Q: What does HSE06 give for a near-interface O vacancy with 2 N substituted for 2 O beside it, for amorphous HfO2 on amorphous In2O3 (1.3 Å into the a-In2O3 from interface 1) (remark: one site in one model)?
A: The net magnetic moment (spin only) in charge state +4 is 0.00 Bohr magnetons.

Q: What does rev-vdW-DF2//r2SCAN+rVV10 give for the etch step (*Si)2(*SiCl)SiCl + HCl(g) → (*Si)(*SiCl)SiCl2 + *SiH (HCl breaking the Si-Si back bond; biaxially strained by -2%) on Si(100)-2×1 with the dangling bond of every dimer atom saturated by one Cl (lateral cell size: 1.14 nm²) (remark: r2SCAN+rVV10 missed its lab check on barriers; a higher saddle may lie on the way; a lower path may exist)?
A: The intrinsic activation barrier (referenced to the adsorbed reactants) is 1.67 eV, the ΔETS vs. isolated reactants is 1.52 eV, the activation energy of the reverse reaction is 1.25 eV and the Ea,overall (largest value of later-state energy minus earlier-state energy) is 1.67 eV.

Task: estimate the harmonic transition-state theory on optB88-vdW//rev-vdW-DF2 result for SiBr2* → SiBr* + Br* on the Si-terminated C54-TiSi2(111) surface (remark: the same calculation in rev-vdW-DF2 missed its lab check on barriers).
Answer: log10 of the forward rate constant in s⁻¹ at 200 °C 7.5, log10 of the forward rate constant in s⁻¹ at 300 °C 8.4, log10 of the forward rate constant in s⁻¹ at 400 °C 9.1, log10 of the site-normalized backward rate constant in s⁻¹ at unit coverages, 300 °C 9.1 and log10 of the fraction of gas-phase collisions with the surface that lead to reaction at 300 °C 0.0

Task: estimate the RPBE at r2SCAN's lattice result for a hydrogen interstitial (H_i) in ordered Hf0.5Zr0.5O2 (Pc) (polar orthorhombic phase, Hf and Zr in alternate (001) planes, charge -1, C1 symmetry, local vibrational mode: the highest of 3).
Answer: harmonic mode frequency ω (96-site supercell, Brillouin zone sampled at one point) 1550 1/cm

Q: What does transition-state theory on r2SCAN+rVV10 give for the reaction Si-CH3 + H2O → Si-OH + CH4 of one molecule with one Si-CH3 bond in Si27C18O45H54 model of organosilicate glass (SiCOH) with a methyl-to-silicon ratio of 2:3 (one typical bond, r = 1.83 Å, θ(Si–C–X) = 108°/111°/113°, nearest neighbors of attacked Si: 3 O and 1 C, of leaving C: 3 H and 1 Si) (remark: not checked against measurements; the glass is a bond-switching model; may be several orders of magnitude too high; no tunnelling or back reaction)?
A: The log10 of the rate constant in s⁻¹ from the pre-reaction complex at 25 °C is -24.6 and the common logarithm of the rate per bond in s⁻¹ at sorption equilibrium with 1 bar of gas at 25 °C is -24.9.

Q: What does r2SCAN give for a near-interface O vacancy in the nitrided SiO2/4H-SiC system on the polar (0001) and (000-1) faces (0.4 Å into the amorphous SiO2 from interface 1, the Si face, (0001), of 4H-SiC against nitrided SiO2, total charge 0, reaction: Si-Si + H2 → Si-H + H-Si) (remark: one path at one site in one model; may include a change elsewhere in the stack; not checked against measurements)?
A: The EIS − E(site⁰) − E(H2, gas) is 0.02 eV, the energy at the top of the minimum-energy path relative to the unreacted neutral site and isolated H2 is 1.86 eV and the ΔEFS vs. neutral site + H2(g) is -0.32 eV.

Task: estimate the HSE06-D3(BJ)//r2SCAN+rVV10 result for the reaction OH* + BuSH → SBu* + H2O (BuSH = butanethiol) on (0001) facet of hexagonal La2O3 bearing 10.0 hydroxyl (OH) groups per square nanometer (1.20 nm² periodic slab model) (remark: not checked against measurements; the slab has a lower form; the surface has many forms, and lower ones may exist).
Answer: ΔE_rxn (separated reactants → adsorbed products) -1.32 eV, reaction energy including product desorption, relative to the separated reactants -0.61 eV and reaction energy for desorption of the gaseous product 0.71 eV

Q: What does r2SCAN give for bcc Mo(211) with one surface Mo vacancy per cell (lateral cell area of 146 Å²) (remark: not checked against measurements)?
A: The k∥-conserving fraction of electron reflection is 0.61 and the interband reflection probability of electrons is 0.31.

Q: What does HSE06 on r2SCAN geometries give for β-Ga2O3 (space group C2/m) doped with 3.2×10²¹ cm⁻³ Lu (8.33% substitution on the Ga sublattice) (dopants: neutral and periodic, site neighbors: 6 O, lattice: undoped r2SCAN, SOC: off) (remark: this method missed its lab check)?
A: The computed bandgap shift upon doping, measured between the host-like band edges is 0.294 eV.

Q: What does HSE06 on r2SCAN geometries give for an O atom (bonded to 1 Ga and 2 Zn; 3.27 Å from the defect) at an O vacancy holding one H (charge +1; as H on metal; the missing O was bonded to 3 Ga; nearest metals Ga at 1.8 Å, Ga at 2.0 Å, Ga at 2.3 Å, Ga at 3.3 Å and Zn at 3.4 Å) in non-crystalline Ga-Zn oxide of metal composition Ga:Zn = 2:1 (remark: such values missed their lab check; a learned potential made the glass)?
A: The ¹⁷O quadrupole coupling C_Q (eQV_zz/h) is -4.09 MHz.

Q: What does transition-state theory on optB88-vdW//r2SCAN+rVV10 give for the reaction BuPO3H2* → BuPO3H2 at a full inhibitor layer of butylphosphonic acid (bound by BuPO3H2 + OH* → PC4H10O3* + H2O; 3.4 per nm²) on non-crystalline TiO2 with 4.1 surface OH groups per square nanometer (1.46 nm² periodic slab model) (remark: r2SCAN+rVV10 missed its lab check on layers' densities and losses; from a constrained structure, not a true saddle; one patch of a glass that a learned potential made; with estimated vibrations)?
A: The Arrhenius activation energy for the forward reaction (250 °C) is 0.08 eV and the log10 of the forward rate coefficient in s⁻¹ at 250 °C is 12.7.

Task: estimate the PBEsol + Boltzmann transport with a constant mean free path result for LuAu2In (Fm-3m) (r2SCAN structure) (remark: the same calculation in r2SCAN missed its lab check; the mean Hall coefficient's sign depends on the scattering that is assumed).
Answer: ordinary Hall coefficient for ωcτ ≪ 1 at 295 K (RH < 0 for electrons) 0.986 ×10⁻¹⁰ m³/C

Q: What does PBEsol ΔSCF on r2SCAN+rVV10 geometries give for a surface Hf atom (bonded to 6 O, and to N of the adsorbate; 3.2 Å below the adsorbate-free surface's top heavy atom) beside intact adsorbed NH3 on amorphous HfO2 with 6.7 OH per nm² (coverage 0.84 per nm²) (remark: its lab check passed, but had no case like this; one small patch, and a learned potential made the glass; less sure for a transition metal in a compound)?
A: The ΔBE(Hf 4f7/2) vs. the substrate peak is 0.22 eV.

Q: What does rev-vdW-DF2 give for the reaction NiCp(NO)* → Ni(NO)* + (Cp)* on Ni-terminated δ-Ni2Si(100) (axes b < a < c) (remark: this method puts whole depositions too far uphill)?
A: The surface reaction energy ΔE, each adsorbate in its own cell is 0.25 eV.

Task: estimate the rev-vdW-DF2//r2SCAN+rVV10 result for the reaction O-SiH2(NHtBu)* + H2O → O-SiH2(OH)* + tBuNH2 (co-reactant's ligand exchange; following O-H* + SiH2(NHtBu)2 → O-SiH2(NHtBu)* + tBuNH2; the grafted Si is bonded to one O of the surface) on non-crystalline SiO2 with 4.1 surface OH per nm² (1.45 nm² simulation cell) (remark: r2SCAN+rVV10 missed its lab check on barriers; a higher saddle may lie on the way; one patch of a glass that a learned potential made; the by-product is still bonded).
Answer: reverse barrier from the adsorbed products 0.12 eV

Q: What does r2SCAN give for a Ga atom (bonded to 4 O; 3.15 Å from the defect) at interstitial H (charge +1; as a hydroxyl; nearest metals Ga at 2.4 Å, Zn at 2.6 Å, Ga at 3.2 Å, In at 3.2 Å and Ga at 3.4 Å) in low-density a-InGaZnO4 model with ρ = 4.75 g·cm⁻³ (remark: not checked against measurements; a learned potential made the glass; includes a lasting rearrangement of the glass; without the cell's charged background, about 0.2 eV higher per unit of positive charge; with the core hole its sign may differ)?
A: The Ga 1s binding energy shift in the initial-state approximation, relative to the Ga mean in the pristine film is -0.42 eV and the defect-induced initial-state shift in the Ga 1s binding energy of the same atom is 0.11 eV.